Simulation summary

1. LaCeAg2O2Te2 (space group P4mm, tetragonal): r2SCAN shifted to the HSE06 gap calculated offset of the absorption onset above the band gap 0.14 eV, absorption threshold for vertical transitions at α = 10 μm⁻¹ 3.97 eV, 589 nm absorption coefficient due to k-conserving transitions 0.00 per μm, theoretical maximum power conversion efficiency of a 0.5 μm thick solar cell from direct absorption 7.7 %
2. C16H20CoN14 (space group P-1): r2SCAN+rVV10 μ_0M_s 0.078 T
3. Sr6BiSb2P (space group P21/c): r2SCAN+rVV10 formation energy from the elements -1.2 eV per atom
4. Ta2S8At (space group I422, tetragonal): r2SCAN+rVV10 solar absorptance α_s (opaque) 66 %, visible light transmittance of a 10 nm film 40 %, energy width ΔE of the hyperbolic window 0.96 eV, absorptive part ε_2 of the interband dielectric function averaged from 800 to 2500 nm 2.7
5. Ta3Al2Si4 (space group C2): DFT (r2SCAN) nearest-neighbour bond length d(Al–Si) 2.60 Å, nearest-neighbour bond length d(Ta–Si) 2.61 Å
6. K2BaCd2Te4 (space group C2/m, monoclinic): r2SCAN+rVV10 nearest-neighbour bond length d(Cd–Te) 2.77 Å, nearest-neighbour bond length d(Ba–Te) 3.41 Å, nearest-neighbour bond length d(K–Te) 3.61 Å
7. KTl3Cl4 (space group Cmmm, orthorhombic): r2SCAN+rVV10 formation energy from the elements -1.5 eV per atom
8. Sr2PdAu3Ga4 (space group P-4m2, tetragonal): DFT (r2SCAN) volume 21 Å3/atom
9. Sr2AgFe2N3 (space group C2/c, monoclinic): r2SCAN shifted to the HSE06 gap RI at 589 nm (vibration direction 10° from b) 2.85, 589 nm refractive index along an indicatrix axis inclined at 15° to a 3.69, refractive index (589 nm, 13° from c) 3.93
10. Cu2Zn7 (space group P-31m, trigonal): DFT (r2SCAN) DOS(E_F) 0.24 per eV per atom
11. YbCu2Ge2 (space group I4/mmm, tetragonal): DFT (r2SCAN) unscreened plasma frequency 4.79 eV, Fermi velocity v_F (rms) 5.58 ×10⁵ m/s, interconnect figure of merit ρλ 12.3 ×10⁻¹⁶ Ω m², minimum plasma frequency 4.44 eV, max. plasma freq. 5.42 eV, ρλ product along the best axis 9.36 ×10⁻¹⁶ Ω m²
12. MgIn2SnBr6 (space group R3, rhombohedral): r2SCAN+rVV10 calculated lowest direct energy gap with spin–orbit effects 2.98 eV
13. BaCdAsF (space group P4/nmm): DFT (r2SCAN) electric field gradient V_zz at As 2.10 ×10²¹ V/m², electric field gradient asymmetry η at the arsenic nucleus 0.00, magnitude of e²qQ/h at the As site 15.8 MHz, frequency of the uppermost As NQR line 7.88 MHz, electric field gradient V_zz at F 0.056 ×10²¹ V/m², electric field gradient asymmetry η at the fluorine nucleus 0.00
14. Hf2TiNi2Pt2As4 (space group Pm, monoclinic): DFT (r2SCAN) hafnium 5d occupation number per atom 3.1, normalized first moment of the occupied Hf 5d projected density of states about E_F -3.52 eV, titanium 3d occupation number per atom 3.0, normalized first moment of the occupied Ti 3d projected density of states about E_F -2.30 eV, nickel 3d occupation number per atom 8.9, normalized first moment of the occupied Ni 3d projected density of states about E_F -2.43 eV
15. AcGaAlH (space group P3m1, trigonal): DFT (r2SCAN) electronic band gap at the r2SCAN level without SOC 0.17 eV
16. Ni5Al (space group Cmmm, orthorhombic): DFT (r2SCAN) nickel 3d occupation number per atom 8.8, normalized first moment of the occupied Ni 3d projected density of states about E_F -2.14 eV, aluminum 3p occupation number per atom 2.5, normalized first moment of the occupied Al 3p projected density of states about E_F -4.38 eV